oxygen vacancy in TiN(001)/m-HfO2(010)/TiN(001) stack (+7.5 O/nm²) (4.5 angstrom from the electrode's outer atomic plane at interface no. 2, inside monoclinic HfO2, bonding partners 4 Hf, 9.4×10¹³ per square centimetre) was studied in LAK (remark: one site in one model; includes a wider rearrangement of the stack; only its sign was checked against measurements), where its ΔΦe, positive for increasing effective work function equals -0.62 eV.